α-Al2O3 (space group R-3c), La on Al's site next to interstitial Cu, charge +3, spin 1, about C1 symmetry, nucleus: O with 1 Cu at 1.92 Å and 4 Al at 1.93 to 2.14 Å, 1.92 Å from the atom with the most spin by r2SCAN on HSE06 geometries (remark: in a test radical the isotropic part was over 25% off the all-electron value) -> isotropic hyperfine parameter a for ¹⁷O -21.5 MHz, anisotropic part b of the ¹⁷O hyperfine interaction (A∥ = a_iso + 2b) -14.4 MHz
bromine ad-atom on a single freestanding sheet of 2H-phase MoTe2 by rev-vdW-DF2 (remark: a further charge may be stable) -> q at E_F = E_VBM + E_g/2 -1 e
reaction Hf(NH3)CpCl3* → Hf(NH3)CpCl2* + Cl* on Hf/N-terminated HfN(100) by harmonic transition-state theory on r2SCAN+rVV10//rev-vdW-DF2 (remark: the same calculation in rev-vdW-DF2 missed its lab check on barriers; an adsorbate's ring lies on the surface, and has nearly left its metal) -> log10(k_f/s⁻¹) at 200 °C 5.6, log10(k_f/s⁻¹) at 300 °C 7.0, log10(k_f/s⁻¹) at 400 °C 7.8
clean monoclinic ZrO2(-111) slab, C atom (bonded to 2 H, C and Al; C-C 1.54 Å, C-Al 2.00 Å) of intact adsorbed AlEt3, at a coverage of 0.75/nm² by HSE06 ΔSCF on r2SCAN+rVV10 geometries (remark: its lab check passed, but had no case like this) -> BE(C 1s) relative to E_vac of the surface prior to adsorption (single-line experimental calibration) 288.48 eV
carborundum (SiC) (space group No. 186), 6H polytype, [10-10] uniaxial tension, all other stress components zero by HSE06 on r2SCAN geometries (remark: the same calculation in r2SCAN missed its lab check) -> ideal strength in tension, estimated at the strain where the r2SCAN stress peaks 55.7 GPa
interstitial Fe in a-SiCN:H with 39 at.% H, ground-state site in each structural model, averaged over models by r2SCAN+rVV10 on r2SCAN geometries (remark: not checked against measurements; the glass is a bond-switching model) -> (+/2+) CTL above the VBM 0.78 eV, (0/+) CTL above the VBM 1.27 eV, (-/0) CTL above the VBM 2.57 eV
amorphous HfO2 with an unpassivated surface, etch step CHF3(g) → CF2 (near the surface, with no covalent bond to it) + F (on 1 Hf) + H (on 1 O) (CHF3 breaking its C-F bond), surface area of 1.19 nm² per cell by r2SCAN+rVV10 (remark: one patch of a glass that a learned potential made; other bonds change too) -> zero-point vibrational energy correction to the barrier from the adsorbed state -0.19 eV, ZPVE correction to the saddle-point energy relative to isolated reactants -0.17 eV
uptake of one C2H7NO molecule by [Pt(OH)4(H2O)2](aq) to produce [Pt(C2H6NO)(OH)3(H2O)](aq) with loss of 2 H2O, ligand, in any protonation state: ethanolamine by ωB97M-V/SMD//B3LYP-D4 with 12 explicit outer waters (remark: not checked against measurements, and ωB97M-V/SMD's mean absolute error on binding constants is 2.5 log units) -> log K at 25 °C 13.5, standard molar Gibbs energy of reaction at 25 °C -76.9 kJ mol⁻¹
isolated slab with 6 metal-atom layers built from bulk ferroelectric Pca21 Hf0.5Zr0.5O2 in the (001) orientation, polar axis: c, cation order: alternating Hf/Zr planes, H2O uptake per face: 3 per 26 Å² cell, face labels: by as-cut polarization by LDA on r2SCAN+rVV10 geometries (remark: not checked against measurements; the film left that phase as it relaxed, and what it became depends on the search; some molecules are loosely bound and turn easily; sensitive to the arrangement of H) -> difference in vacuum energy level, positively poled face minus negatively poled face 0.87 eV
polar orthorhombic (Pca21) Hf0.5Zr0.5O2 with Sr on 3.12% of the cation sites and compensating vacancies on 1.56% of the O sites, (001) film at -3% biaxial strain, one quasi-random Zr16Hf15SrO63 cell, uniform polarization reversal with oxygen crossing the cation planes, through Pbcm by PBEsol (remark: not checked against measurements) -> polarization switching barrier 112.3 meV per formula unit, energy difference between the reversed and initial states at fixed dopant positions 0.6 meV per formula unit, half of the polarisation reversal 2P_s along the c-axis 63.4 μC/cm2
(110)-oriented rutile TiO2 whose chlorinated surface holds 2.6 terminal and 2.6 bridging Cl ligands per square nanometre, etch step *TiCl2 + *O + HF(g) + HF(g) → *TiCl2-F + *O-H + HF(g), where F is shared with Ti (HF splitting its H-F bond over TiCl2 and O, with a second HF as the proton's relay), site containing one Ti center with initial ligands O (1.83, 1.84, 1.96, 2.01 Å) and Cl (2.47, 2.50 Å), 1.15 nm² slab cell by r2SCAN+rVV10 (remark: not checked against measurements; includes the strain of a crowded layer; sensitive to the slab's thickness) -> combined adsorption energy of the two reactant molecules before reaction (negative = exothermic) -1.98 eV
inward diffusion of F at the Ni/Si-terminated NiSi(111) surface, axes b < a < c, the most weakly bound atom of an adsorbed layer of 5.2 F atoms/nm² (4 per cell), with the others left on the surface, from its most stable site on the surface to that up to 2.15 Å deep by RPBE + harmonic transition-state theory on rescaled rev-vdW-DF2 geometries and vibrations (remark: not checked against measurements; a whole plane shifted sideways, so it may depend on the slab's size; the saddle leads to a state with another adatom moved) -> log10 k (k in s⁻¹) at 200 °C -32.8, log10 k (k in s⁻¹) at 300 °C -24.9, log10 k (k in s⁻¹) at 400 °C -19.4
pristine Ru(0001), C atom (bonded to 2 H and 2 C; one of 2 alike) of intact adsorbed butanal, at a coverage of 0.99/nm² by PBEsol ΔSCF on r2SCAN+rVV10 geometries (remark: not checked against measurements) -> core-level C 1s binding-energy shift (relative to C bonded to 2 H and 2 C in gaseous butanal, a mean over 2 such atoms, after adding the adsorbate-free surface's work function) -1.20 eV
individual Nb atom on the (100) surface of Ag by transition-state theory on PBEsol with r2SCAN+rVV10's prefactor (remark: the same calculation in r2SCAN+rVV10 missed its lab check on barriers) -> jump rate per path along the easiest diffusion direction at 25 °C 1.4 s⁻¹, jump rate per path along the easiest diffusion direction at 100 °C 410 s⁻¹, jump rate per path along the easiest diffusion direction at 250 °C 270000 s⁻¹, jump rate per path along the easiest diffusion direction at 400 °C 9.9e+06 s⁻¹
sinoite (disilicon dinitride oxide), Cr_Si, charge +1, spin 1/2, about C1 symmetry, nucleus: Cr with 1 O at 1.70 Å and 3 N at 1.75 to 1.77 Å, part of the defect and with the most spin by DD-PBE0 on HSE06 geometries (remark: transition-metal guests' couplings missed their lab check; the orbital term is left out, and may be large) -> Fermi contact hyperfine coupling of ⁵³Cr 20.3 MHz, axial part (A∥ − A_iso)/2 of the ⁵³Cr hyperfine tensor -20.4 MHz
single oxygen vacancy with an added NH unit near the amorphous SiO2/amorphous InGaZnO4 heterointerface, within non-crystalline InGaZnO4, 0.7 Å from interface no. 2 by HSE06 (remark: one site in one model; a lower structure may be missing; not checked against measurements) -> energy of the passivating reaction with atom exchange against N2 and H2 molecules (negative when exothermic), Fermi level mid-gap in amorphous InGaZnO4 1.15 eV, reaction energy of defect + NH3 → passivated defect + H2 (negative if exothermic), Fermi level at mid-gap of amorphous InGaZnO4 2.26 eV